A Ti atom (bonded to 1 O at 1.83 Å, 4 N at 1.95 to 2.23 Å and 1 F at 2.36 Å; bonded to the added F; in the electrode's outer plane) at F on N's site (in the electrode's outer plane) in a stack of TiN(001)/m-ZrO<sub>2</sub>(010)/TiN(001) (+5.5 O/nm²) was studied in PBEsol ΔSCF on r2SCAN geometries (remark: atoms' shifts narrowly missed their lab check; one small model of the interface), where its Ti 2p3/2 BE (vs. E<sub>F</sub>, calibrated to one measured line) equals 456.04 eV, its ΔBE of Ti 2p (reference: mean line inside the electrode, defect absent) equals 0.55 eV, its titanium 2p chemical shift excluding final-state screening, referred to the average photoemission line inside the electrode when the defect is not present equals 0.28 eV and its final-state contribution to the Ti 2p core-level shift relative to the mean line inside the electrode without the defect equals 0.27 eV.
Within DD-r2SCAN, N in an interstitial position in HZO (Pc) (spin state with total moment 0 μB for defect charge -1 and 1 μB for defect charge -2) (remark: one charge is never the lowest (negative U); the host also self-traps holes; such values missed their lab check) is found to have a photoluminescence linewidth at 0 K for recombination of a valence-band hole with the defect in charge state -2 of 0.71 eV.
The reaction N2H4 → NHNH2* + H* (dissociative adsorption) on bare Re(0001) (1.05 nm² cell) was studied in RPBE//r2SCAN+rVV10 (remark: r2SCAN+rVV10 missed its lab check on barriers), where its activation energy from the adsorbed state equals 0.86 eV, its transition state energy with respect to the isolated reactants equals 0.16 eV and its activation energy for the back reaction equals 1.76 eV.
An ordered monolayer of the thiol C12H23F3S (R-SH → RS* + ½ H2, R = 12,12,12-trifluorododecyl) on unmodified NiAl (110) surface was studied in rev-vdW-DF2 (remark: this kind of calculation missed its lab check), where its surface density that minimises the energy per adsorbed molecule (2.89, 3.46 and 4.33 compared) equals 2.89 molecules/nm².
Within DFT (r2SCAN), an O vacancy with added F near the interface of Al<sub>2</sub>O<sub>3</sub> on In<sub>0.5</sub>Ga<sub>0.5</sub>As(001) terminated by As (in amorphous Al<sub>2</sub>O<sub>3</sub>, 1.8 Å from interface 1, where the upper (001) face of In<sub>0.5</sub>Ga<sub>0.5</sub>As, terminated by As, meets Al<sub>2</sub>O<sub>3</sub>) (remark: one site in one model; not checked against measurements) is found to have a F binding energy (positive if bound) relative to interstitial F 4.9 Å into amorphous Al<sub>2</sub>O<sub>3</sub>, Fermi level at the VBM of In<sub>0.5</sub>Ga<sub>0.5</sub>As of 1.65 eV, an E<sub>b</sub> (>0 bound) vs. interstitial F at 4.9 Å in a-Al<sub>2</sub>O<sub>3</sub>, E<sub>F</sub> at mid-gap of In<sub>0.5</sub>Ga<sub>0.5</sub>As of 1.46 eV and an E<sub>b</sub> (>0 bound) vs. interstitial F at 4.9 Å in a-Al<sub>2</sub>O<sub>3</sub>, E<sub>F</sub> = E<sub>CBM</sub>(In<sub>0.5</sub>Ga<sub>0.5</sub>As) of 1.27 eV.
Within TASK on r2SCAN geometries, β-Ga2O3 (C2/m) with Ce on 1.67% of the Ga sites (6.3×10²⁰ cm⁻³) (periodic array of neutral dopants, site beside 6 O, at the undoped r2SCAN lattice, no spin-orbit coupling) (remark: the same calculation in HSE06 missed its lab check; dopant states pin the Fermi level, so the carrier count is an estimate) is found to have a m<sub>opt</sub>,a of the pristine host under rigid-band electron doping to the same carrier concentration of 0.350 m₀, an optical effective mass along b of the undoped host in the rigid-band approximation at the same electron concentration of 0.340 m₀ and a conductivity effective mass normal to a and b for the undoped host with rigid bands filled to the same electron concentration of 0.330 m₀.
perovskite SrTiO<sub>3</sub> with 4 Sr replaced by Ca in a supercell of 8 formula units (one SQS, (111)-oriented film, in-plane lattice fixed to that of SrRuO<sub>3</sub>, space group P1, pseudocubic a ≤ b ≤ c) was studied in r2SCAN+rVV10 (remark: not checked against measurements; the perovskite cell's tilts and polarity may come from its cation order), where its largest deviation of α, β or γ from 90° equals 1.1 degrees.
Within rev-vdW-DF2, the sublimation Ni3(hfac)6(s) → Ni3(hfac)6(g) (disordered molecular crystal modeled as ordered, space group P21/c, 4 formula units in the primitive cell) (remark: this method missed its lab check on differences between like compounds; this functional's sublimation energies depend on the pseudopotentials) is found to have an energy of sublimation in the static-lattice approximation of 174.0 kJ mol⁻¹, a sublimation enthalpy at 298 K, estimated as the static lattice energy magnitude minus 2RT of 169.0 kJ mol⁻¹, a ΔE (crystal → unrelaxed gas-phase molecules) of 196.8 kJ mol⁻¹ and a negative of the intramolecular strain energy in the crystal of -22.8 kJ mol⁻¹.
Within LAK on r2SCAN geometries, AlN:C (P6₃mc) with [C] = 6.7×10²⁰ cm⁻³ (1.39% of Al sites) (neutral-dopant supercell, cell held at the pristine r2SCAN lattice, mirror-only site symmetry, spin-orbit coupling omitted) (remark: not checked against measurements; another form is close in energy, and other methods may prefer it) is found to have a calculated center energy of the second-lowest minority-spin in-gap band relative to E<sub>v</sub> of 5.19 eV, a calculated minimum of the second-lowest minority-spin dopant-induced band in the gap relative to the valence band maximum of 5.09 eV, a calculated E<sub>max</sub> of the second-lowest minority-spin gap-state band above the VB edge of 5.23 eV, a filling of the second-lowest minority-spin impurity band in the gap of 0.0 %, a localization on C of the next-to-lowest minority-spin impurity band in the gap of 48 % and a site-projected weight on the neighbors of C (second in-gap impurity band from the bottom, minority spin) of 10 %.
Within hybrid DFT (HSE06), F on O's site next to La on Hf's site in HfO2 (Pca21) (charge +1, spin 1/2, on the O site with 3 Hf at a mean 2.10 Å, about C1 symmetry, nucleus: Hf with 7 O at 2.03 to 2.26 Å, 4.01 Å from the atom with the most spin) (remark: a lower, rearranged state exists; the electron may be partly the host's own) is found to have a N↑ − N↓ in the atom's Voronoi cell of 0.007 electrons, a site-projected net spin of p character (PAW sphere) of 0.003 electrons and an integrated d spin density inside the atomic PAW sphere of 0.003 electrons.
Within rev-vdW-DF2//r2SCAN+rVV10, the etch step (*Ge)2(*SiH)Ge• + CCl4(g) → (*Ge)2(*SiH)GeCl + CCl3(g) (the dangling bond taking Cl from CCl4) on H-covered Si<sub>0.5</sub>Ge<sub>0.5</sub>(100) surface (2×1, 1 H on each dimer atom) (periodic slab with a lateral area of 1.22 nm²) (remark: not checked against measurements; one random arrangement of the alloy) is found to have an energy of adsorption before reaction (negative = favourable) of -0.34 eV, an E<sub>rxn</sub> (non-interacting products minus non-interacting reactants) of -0.77 eV, a ΔE<sub>rxn</sub> from isolated reactants to adsorbed products (before desorption) of -1.00 eV and a desorption energy of the gas-phase product of 0.23 eV.
heavily doped AlSb (F-43m) with 1.56% substitution of Sb by C ([C] = 2.7×10²⁰ cm⁻³) (ordered neutral dopants, r2SCAN+rVV10 lattice parameters of the pristine host, spin-orbit coupling neglected) was studied in TASK on r2SCAN geometries (remark: not checked against measurements), where its E<sub>V</sub> − E<sub>F</sub> equals 0.105 eV and its E<sub>C</sub> − E<sub>F</sub> equals 2.152 eV.
C_O + F near the interface of amorphous SiO<sub>2</sub> on amorphous InGaZnO<sub>4</sub> (within non-crystalline InGaZnO<sub>4</sub>, 1.7 Å from interface no. 1) was studied in DFT (r2SCAN) (remark: one site in one model; the passivant doesn't stay bonded at the defect; includes a wider rearrangement of the stack; not checked against measurements), where its fluorine binding energy (positive when bound, relative to the free atom) for a charge-conserving reaction at q = 0 equals 4.13 eV and its fluorine binding energy (positive when bound, relative to the free atom) for a charge-conserving reaction at q = -1 equals 4.10 eV.
Within r2SCAN on HSE06 geometries, Li on Al's site next to a vacancy of N in wurtzite AlN (P63mc) (charge -2, spin 1/2, about Cs symmetry, nucleus: N with 4 Al at 1.86 to 1.94 Å, 4.79 Å from the atom with the most spin, mean of 2 alike) (remark: in a test radical the isotropic part was over 25% off the all-electron value) is found to have an isotropic hyperfine parameter A<sub>iso</sub> of ¹⁴N of 26.6 MHz and a nitrogen-14 anisotropic hyperfine parameter (A∥ − a)/2 of 2.01 MHz.
Within HSE06 on r2SCAN geometries, V substituting for Si at the C-core basal-plane 90° Shockley partial in hexagonal silicon carbide (P6<sub>3</sub>mc) (4H polytype, Burgers vector 1/3⟨1-100⟩, line along ⟨11-20⟩, glide plane (0001), core structure: glide set, with the single-period reconstruction, one defect per 12.3 Å of line) (remark: the same calculation in r2SCAN missed its lab check in Si) is found to have an E<sub>b</sub> to the dislocation (E<sub>b</sub> > 0 attractive), E<sub>F</sub> − E<sub>VBM</sub> = 0.51 eV of 1.16 eV and an E<sub>b</sub> to the dislocation (E<sub>b</sub> > 0 attractive), E<sub>F</sub> − E<sub>VBM</sub> = 2.61 eV of 1.06 eV.
Within rev-vdW-DF2, the band of the rock of NH2 bonded to Ga and Hf (one mode per cell) at the reacting site after the step N-H* + HfCl4 → N-HfCl3* + HCl on GaN(10-10), with one NH2 on each top Ga and one H on each top N (1.0 nm² cell) (remark: the product may have lower forms) is found to have a wave number (harmonic) of 580 1/cm.
the aqueous oxidation of the Ge-Ge bond of GeH2(GeH3)-GeH3 (a cluster model of germanium) by H2O2 (3 further explicit waters, etchant at 1 mol/L, one-step oxidation) was studied in r2SCAN-D4/SMD//B3LYP-D4 (remark: this method missed its lab check), where its free-energy barrier relative to infinitely separated reactants, 2 Ge-O bonds form, Ge-Ge breaks, O-O breaks, 25 °C equals 140.0 kJ mol⁻¹.
Re on Zr's site in Pb2ZrTiO6 (R3m) was studied in DD-RSH-CAM, where its r<sub>min</sub>(Re–O), charge state q = -1 equals 1.98 Å, its off-center displacement of Re (charge state -1) equals 0.16 Å, its r<sub>min</sub>(Re–O), charge state q = -2 equals 2.02 Å and its off-center displacement of Re (charge state -2) equals 0.13 Å.
Substitutional Cl on the Te site complexed with substitutional Na on the Cd site in zinc-blende cadmium telluride (charge 0, C3v symmetry, local vibrational mode: the 2nd highest of 2, 2-fold degenerate) was studied in RPBE at r2SCAN's lattice (remark: the cell may be too small; may lie within the host's longitudinal optical band), where its ω<sub>harm</sub> (64-site cell, 1 k-point) equals 163 1/cm.
An N atom (in C8H24N4Ta; bonded to 2 C and Ta, and to Ir of the surface; one of 2 alike) of the adsorbed product of the step Ta(NMe2)5 → Ta(NMe2)4* + NMe2* on adsorbate-free Ir (111) facet (coverage 0.98 × 10¹⁴ cm⁻²) was studied in r2SCAN ΔSCF on r2SCAN+rVV10 geometries (remark: its lab check passed, but had no case like this; the product may have lower forms), where its N 1s binding energy (referenced to the Fermi level, calibrated to one measured line) equals 398.22 eV.
4H-SiC (P63mc) with Sb on 0.781% of the C sites (3.8×10²⁰ cm⁻³) (periodic array of neutral dopants, site beside 4 Si (hexagonal), at the undoped r2SCAN lattice, site symmetry 3m, no spin-orbit coupling) was studied in DFT (r2SCAN) (remark: the same calculation in HSE06 missed its lab check; another form is close in energy, and other methods may prefer it), where its calculated bandgap shift of the undoped host with the same number of added electrons and a uniform compensating background equals -0.003 eV, its optical mass m<sub>opt</sub> with the donors replaced by host atoms and jellium at the same free-electron count equals 0.407 m₀ and its unscreened ω<sub>p</sub> of the jellium-compensated pristine host at equal electron concentration equals 1.13 eV.
F<sub>2</sub> on the pristine bixbyite In<sub>2</sub>O<sub>3</sub> (111) surface (coverage 0.56 per nm², reacted: split into 2 × F (on In), 1 F-F bond opened) was studied in HSE06-D3//r2SCAN+rVV10 (remark: not checked against measurements; other products may be lower), where its reactive adsorption energy relative to the gas-phase molecule (negative = exothermic) equals -3.79 eV.
An O atom (bonded to 4 Zn; 2.90 Å from the defect) at an O vacancy holding one H (charge +1; as H on metal; the missing O was bonded to 2 Ga and 1 Zn; nearest metals Ga at 1.7 Å, Zn at 2.0 Å, Ga at 2.9 Å, Zn at 3.1 Å and Ga at 3.4 Å) in amorphous Ga-Zn oxide (Ga:Zn = 1:5) was studied in LAK on r2SCAN geometries (remark: such values missed their lab check; a learned potential made the glass), where its C_Q (e²qQ/h) of ¹⁷O equals 2.52 MHz.
One impact of a neutral 25 eV Ar atom on Si(111) surface terminated by one H per top-layer Si, after replacement of 5.2 per nm² of the H by Br (normal-incidence trajectory, lateral offset 0.73 Å from Br (2.2 Å above top) and 0.72 Å from Si (at top), T = 0 K, evaluated when the force on the projectile is greatest) was studied in PBEsol on r2SCAN geometries (remark: not checked against measurements; one trajectory, not a mean), where its E<sub>pot</sub> − E<sub>pot</sub>(slab at rest, projectile at ∞) equals 13.97 eV.